At the LDA level, V2S3Se (space group P-6m2) (+1.5% biaxial strain in the (0001) plane) shows a density of states within about 0.4 eV of the Fermi level of 0.683 states/eV per atom, a spin polarisation near the Fermi level of -9.33 % and a largest spin moment on one atom of 0.541 μB.